DFT results

compound; symmetry; method; remark; heat of formation [eV per atom]; measured
SnBa2STe2Se; Immm, No. 71; MS-PBEl; -; -1.22; -
GaKFr2Cl6; Fm-3m, No. 225; SCAN; -; -1.91; -
Al2TeSe2; P1; HSE06; -; -0.84; -
In2Al6As7Bi; P3m1, No. 156; PBEsol; -; -0.27; -
SnIn3Co2Cu2; Pmm2, No. 25; LDA; doubtful: it includes the strain energy of another functional's geometry; 0.16; -
Re4W2Ta; I4mm, No. 107; PET-MAD-S 1.6 (machine-learned potential); -; 0.02; -
Hf2SiGeO8; Cmmm; r²SCAN+rVV10; doubtful: it includes the strain energy of another functional's geometry; -3.08; -
Sn3Al2Pd3; R-3m, No. 166; rev-vdW-DF2; doubtful: it includes the strain energy of another functional's geometry; -0.10; -
BiAuS2; R-3m, No. 166; SevenNet-0 (machine-learned potential); -; -0.06; -
Pb2CdSnTe4; R-3m; HSE06; -; -0.40; -
CuPdRhZr; Pmmm, No. 47; LDA; -; -0.67; -
CrMn2Si; I4/mmm, No. 139; RPA@PBEsol; doubtful: it includes the strain energy of another functional's geometry; -0.17; -
NbTaS5; Immm, No. 71; PBEsol; -; -0.64; -
Ni3Cr; P6_3/mmc, No. 194; MACE-MPA-0 (machine-learned potential); not the ground state; -0.01; -
Ta2WAl; P4/mmm; r2SCAN; -; -0.15; -
AuZnPd2Pt4Mg8; P2/m, No. 10; LDA; doubtful: it includes the strain energy of another functional's geometry; -0.71; -
SnGe4S3Te2; I4mm, No. 107; LDA; doubtful: it includes the strain energy of another functional's geometry; -0.20; -
In2ZnS2TeSe; P1, No. 1; r2SCAN; -; -0.71; -
CdMgSSe; R3m, No. 160; vdW-DF-C09; doubtful: it includes the strain energy of another functional's geometry; -1.02; -
antiperovskite AlYb3C; Pm-3m, No. 221; BEEF-vdW; -; 0.13; -
Sc2TeS; P4/mmm; rSCAN; -; -1.51; -
Hf2Ni12Si7; P-3; PBEsol; -; -0.70; -
K2GeI6; I4/m, No. 87; SevenNet-l3i5 (machine-learned potential); -; -0.88; -
Al2BaB2O7; Cmcm, No. 63; HSE06; -; -2.99; -
Sn3Zn3Se4Te2; C2/m, No. 12; PBEsol; -; -0.25; -
YCuP2Se6; P-31c; rev-vdW-DF2; -; -0.51; -
AuCuTi; P6/mmm, No. 191; PET-OMAD-S (machine-learned potential); -; -0.20; -
Ga4TaZr; P6/mmm, No. 191; r²SCAN-L; doubtful: it includes the strain energy of another functional's geometry; -0.15; -
Cu5Ta; P4/mmm, No. 123; OFR2; -; 0.07; -
BiInAg3Ni; P3m1, No. 156; r2SCAN; -; 0.14; -
Mg2SiO4; C2/m; MACE-MPA-0+D3(BJ) (machine-learned potential); -; -2.83; Mg2SiO4 (forsterite, Pnma): formation enthalpy -2176.9 kJ/mol (298 K)
SnCo2Fe; P4/mmm, No. 123; LDA; doubtful: it relaxed to a cell whose proportions differ from the given one's by over 8%; 0.04; -